Computed values

According to r2SCAN meta-GGA, Mg5SnO4(BO3)2 (#12) has a per-atom electron population of the occupied O(2p) states of 5.2 and an O 2p-band center vs. VBM (occupied states) of -2.14 eV. According to r2SCAN meta-GGA, LaMn2Al2C (#123) has a per-atom electron population of the occupied Al(3p) states of 2.3, an aluminum 3p band centre (filled states only, Fermi level at zero) of -2.53 eV, a per-atom electron population of the occupied C(2p) states of 3.3 and a carbon 2p band centre (filled states only, Fermi level at zero) of -3.62 eV. At the r2SCAN meta-GGA level, Mg2OsH4 (Cmcm) shows a per-atom electron population of the occupied Os(5d) states of 7.7, an Os 5d-band center vs. VBM (occupied states) of -2.26 eV, a per-atom electron population of the occupied H(1s) states of 1.3 and a H 1s-band center vs. VBM (occupied states) of -5.28 eV. According to r2SCAN meta-GGA, Cs2Te2O5 (#61) has a per-atom electron population of the occupied O(2p) states of 5.1 and an O 2p-band center vs. VBM (occupied states) of -2.24 eV. At the r²SCAN+rVV10 level, C4H10Cl2N2NiO2 (#14) shows a per-atom electron population of the occupied C(2p) states of 2.7, a C 2p-band center vs. VBM (occupied states) of -5.28 eV, a per-atom electron population of the occupied O(2p) states of 5.0, an O 2p-band center vs. VBM (occupied states) of -4.71 eV, a per-atom electron population of the occupied Cl(3p) states of 5.6 and a Cl 3p-band center vs. VBM (occupied states) of -1.47 eV. According to r²SCAN+U+rVV10, KCaCrBr6 (P-31c) has a per-atom electron population of the occupied K(3p) states of 6.0, a K 3p-band center vs. VBM (occupied states) of -11.81 eV, a per-atom electron population of the occupied Cr(3d) states of 4.5, a Cr 3d-band center vs. VBM (occupied states) of -1.96 eV, a per-atom electron population of the occupied Br(4p) states of 5.6 and a Br 4p-band center vs. VBM (occupied states) of -1.31 eV. At the r²SCAN+rVV10 level, AgHgSI (#19) shows a per-atom electron population of the occupied Ag(4d) states of 9.9, an Ag 4d-band center vs. VBM (occupied states) of -2.74 eV, a per-atom electron population of the occupied Hg(5d) states of 9.9, a Hg 5d-band center vs. VBM (occupied states) of -6.65 eV, a per-atom electron population of the occupied S(3p) states of 4.8 and a S 3p-band center vs. VBM (occupied states) of -3.06 eV. At the r²SCAN+rVV10 level, RbNa2BS3 (Pmmn) shows a per-atom electron population of the occupied Rb(4p) states of 6.0, a Rb 4p-band center vs. VBM (occupied states) of -10.83 eV, a per-atom electron population of the occupied B(2p) states of 2.3, a per-atom electron population of the occupied S(3p) states of 4.9 and a S 3p-band center vs. VBM (occupied states) of -2.11 eV. At the r2SCAN meta-GGA level, Li4PbCrO6 (C2) shows a per-atom electron population of the occupied Pb(6s) states of 0.9, a Pb 6s-band center vs. VBM (occupied states) of -7.49 eV, a per-atom electron population of the occupied Pb(6p) states of 0.9, a Pb 6p-band center vs. VBM (occupied states) of -4.26 eV, a per-atom electron population of the occupied Cr(3d) states of 3.9 and a Cr 3d-band center vs. VBM (occupied states) of -2.82 eV. At the r2SCAN meta-GGA level, gadolinium orthogallate (#167) shows a per-atom electron population of the occupied Ga(4p) states of 0.7, a Ga 4p-band center vs. VBM (occupied states) of -3.56 eV, a per-atom electron population of the occupied O(2p) states of 4.9 and an O 2p-band center vs. VBM (occupied states) of -1.91 eV. According to r2SCAN meta-GGA, Hf6AuSn2 (P-62m) has a per-atom electron population of the occupied Hf(5d) states of 3.1, a hafnium 5d band centre (filled states only, Fermi level at zero) of -1.73 eV, a per-atom electron population of the occupied Au(5d) states of 9.3, a gold 5d band centre (filled states only, Fermi level at zero) of -6.09 eV, a per-atom electron population of the occupied Sn(5s) states of 1.3 and a tin 5s band centre (filled states only, Fermi level at zero) of -8.11 eV. According to r2SCAN meta-GGA, Ba4MgSn3O12 (#229) has a per-atom electron population of the occupied O(2p) states of 5.2 and an oxygen 2p band centre (filled states only, Fermi level at zero) of -1.62 eV. According to r2SCAN meta-GGA, inverse Heusler TiFe2Co has a per-atom electron population of the occupied Ti(3d) states of 3.0, a titanium 3d band centre (filled states only, Fermi level at zero) of -2.35 eV, a per-atom electron population of the occupied Fe(3d) states of 6.8, an iron 3d band centre (filled states only, Fermi level at zero) of -2.45 eV, a per-atom electron population of the occupied Co(3d) states of 7.8 and a cobalt 3d band centre (filled states only, Fermi level at zero) of -2.52 eV. At the r²SCAN+U level, RbPbCuF6 (Imma) shows a per-atom electron population of the occupied Cu(3d) states of 8.7, a Cu 3d-band center vs. VBM (occupied states) of -6.19 eV, a per-atom electron population of the occupied F(2p) states of 5.6 and a F 2p-band center vs. VBM (occupied states) of -3.09 eV. According to r²SCAN+rVV10, Sr5GeBi2 (#62) has a per-atom electron population of the occupied Bi(6p) states of 4.9 and a Bi 6p-band center vs. VBM (occupied states) of -1.35 eV. According to r²SCAN+rVV10, C2H2N4O2 (#14) has a per-atom electron population of the occupied N(2p) states of 3.0 and a N 2p-band center vs. VBM (occupied states) of -4.45 eV.